Simulation summary

gallium aluminum antimonide Ga4AlSb5 in Imm2, No. 44, [001], [010] shear strain component = +4.5% by DFT (r2SCAN) => calculated smallest direct gap 0.478 eV; vs experimental value: Al0.2Ga0.8Sb (alloy, F-43m): band gap 0.94 eV (300 K, cast ingot, p-type 8.6e17 to 2.8e18 cm-3, optical)